ZnH2S2O8 (P21/c), electron transport by HSE06 with spin–orbit coupling => thermoelectric power at 300 K and a carrier density of 1e+18 cm⁻³ -415 μV/K, thermoelectric power at 300 K and a carrier density of 1e+19 cm⁻³ -224 μV/K, thermoelectric power at 300 K and a carrier density of 1e+20 cm⁻³ -74 μV/K
Na2PdF4 (P21/c), electrons by r2SCAN with spin–orbit coupling (remark: The undoped crystal's own electrons and holes change the coefficient by 10 μV/K or more up to 10¹⁸ per cm³ at 900 K, and the second set's often at heavier doping and lower temperature too. Those values hang on the gap, and on giving electrons and holes the same relaxation time. r2SCAN usually makes a gap too narrow. HSE06 gives these bands a gap of 3.61 eV; The electrons are so heavy that they may hop rather than move in bands, which the calculation assumes) => thermoelectric power at 300 K and a carrier density of 1e+18 cm⁻³ -861 μV/K, thermoelectric power at 300 K and a carrier density of 1e+19 cm⁻³ -663 μV/K, thermoelectric power at 300 K and a carrier density of 1e+20 cm⁻³ -464 μV/K, thermoelectric power at 300 K and a carrier density of 1e+21 cm⁻³ -262 μV/K
O3-ScNaO2, electron transport by HSE06 with spin–orbit coupling => thermoelectric power at 300 K and a carrier density of 1e+18 cm⁻³ -611 μV/K, thermoelectric power at 300 K and a carrier density of 1e+19 cm⁻³ -414 μV/K, thermoelectric power at 300 K and a carrier density of 1e+20 cm⁻³ -222 μV/K, thermoelectric power at 300 K and a carrier density of 1e+21 cm⁻³ -75 μV/K
La2Si3O9 (P63/m), hole-type charge carriers by HSE06 with spin–orbit coupling => thermoelectric power at 300 K and a carrier density of 1e+18 cm⁻³ 699 μV/K, thermoelectric power at 300 K and a carrier density of 1e+19 cm⁻³ 500 μV/K, thermoelectric power at 300 K and a carrier density of 1e+20 cm⁻³ 304 μV/K, thermoelectric power at 300 K and a carrier density of 1e+21 cm⁻³ 120 μV/K